When Mg₄Ni₃O₈ (I4/mmm) (transition: Néel) is calculated with r2SCAN fit to orders, Monte Carlo, the antiferromagnetic ordering temperature T_N by total-energy mapping is 493 K.
We ran r2SCAN fit to orders, Monte Carlo on Li₂MnTeSe (I2₁2₁2₁) (transition: Néel) and found that its antiferromagnetic ordering temperature T_N by total-energy mapping is 200 K.
When RbTlFe2O4 (R-3) (transition: Néel) is calculated with r2SCAN+U fit to orders, Monte Carlo, the antiferromagnetic ordering temperature T_N by total-energy mapping is 786 K.
When KLaBiFeO₆ (C2/c) (transition: Néel) is calculated with r2SCAN+U fit to orders, Monte Carlo, the antiferromagnetic ordering temperature T_N by total-energy mapping is 114 K.
When Mn2MoO5 (I41/amd) (transition: Néel) is calculated with r2SCAN+U fit to orders, Monte Carlo, the antiferromagnetic ordering temperature T_N by total-energy mapping is 29 K.
When rock-salt CoO (Fm3̄m) is calculated with r2SCAN+U fit to orders, Monte Carlo, the antiferromagnetic ordering temperature T_N by total-energy mapping is 283 K. As measured, CoO (Fm-3m) has a Néel temperature of 292 K (MgO type).
We ran r2SCAN+U fit to orders, Monte Carlo on KFeO₂ (Pna2₁) (transition: Néel) and found that its antiferromagnetic ordering temperature T_N by total-energy mapping is 785 K. As measured, KFeO2 (Pbca) has a Néel temperature of 983 K.
When Sr₂FeSbO₆ (I4/m) (transition: Néel) is calculated with r2SCAN+U fit to orders, Monte Carlo, the antiferromagnetic ordering temperature T_N by total-energy mapping is 42 K. In the lab, Sr2FeSbO6 (perovskite) shows a Néel temperature of 36 K.
When Tl₂CoPdF₆ (P4/mmm) is calculated with r2SCAN+U fit to orders, Monte Carlo, the antiferromagnetic ordering temperature T_N by total-energy mapping is 555 K.
We ran r2SCAN+U fit to orders, Monte Carlo on CoCr3O6 (R-3) (transition: Néel) and found that its antiferromagnetic ordering temperature T_N by total-energy mapping is 200 K.
When MnO (Cmc2₁) (transition: Néel) is calculated with r2SCAN+U fit to orders, Monte Carlo, the antiferromagnetic ordering temperature T_N by total-energy mapping is 376 K. Experiment gives MnO (Fm-3m) a Néel temperature of 122 K (bulk).
We ran r2SCAN+U+rVV10 fit to orders, Monte Carlo on Rb2NiFeCl6 (P4/mmm) and found that its antiferromagnetic ordering temperature T_N by total-energy mapping is 254 K.
When NiO (P6₃/mmc) (transition: Néel) is calculated with r2SCAN+U fit to orders, Monte Carlo, the antiferromagnetic ordering temperature T_N by total-energy mapping is 339 K. In the lab, NiO (rock salt, Fm-3m) shows a Néel temperature of 520 K.
When KNiCrF6 (P4mm) is calculated with r2SCAN+U fit to orders, Monte Carlo, the antiferromagnetic ordering temperature T_N by total-energy mapping is 103 K.
We ran r2SCAN+U fit to orders, Monte Carlo on BaNiF₄ (Cmc2₁) and found that its antiferromagnetic ordering temperature T_N by total-energy mapping is 44 K. In experiments on it, the Néel temperature is 70 K (BaMnF4 type, antiferromagnetic order below this temperature, magnetic susceptibility).
When BaMnSbAs (Imm2) (transition: Néel) is calculated with r2SCAN fit to orders, Monte Carlo, the antiferromagnetic ordering temperature T_N by total-energy mapping is 337 K.
We ran r2SCAN fit to orders, Monte Carlo on SrMnGe (P4/nmm) (transition: Néel) and found that its antiferromagnetic ordering temperature T_N by total-energy mapping is 203 K.
We ran r2SCAN+U fit to orders, Monte Carlo on FrFe₂F₇ (P4/mmm) and found that its antiferromagnetic ordering temperature T_N by total-energy mapping is 284 K.
We ran r2SCAN+U fit to orders, Monte Carlo on CoFeF₆ (C2/m) and found that its antiferromagnetic ordering temperature T_N by total-energy mapping is 448 K.
When rutile NiF₂ (P4₂/mnm) is calculated with r2SCAN+U fit to orders, Monte Carlo, the antiferromagnetic ordering temperature T_N by total-energy mapping is 53 K. Experiment gives it a Néel temperature of 73 K (rutile).
When WCl₄ (Fdd2) (transition: Néel) is calculated with r2SCAN+U+rVV10 fit to orders, Monte Carlo, the antiferromagnetic ordering temperature T_N by total-energy mapping is 48 K.
We ran r2SCAN+U fit to orders, Monte Carlo on RbNiF3 (P63/mmc) (transition: Néel) and found that its antiferromagnetic ordering temperature T_N by total-energy mapping is 78 K.
When Mn₄SiO₆ (I4̄) (transition: Néel) is calculated with r2SCAN+U fit to orders, Monte Carlo, the antiferromagnetic ordering temperature T_N by total-energy mapping is 188 K.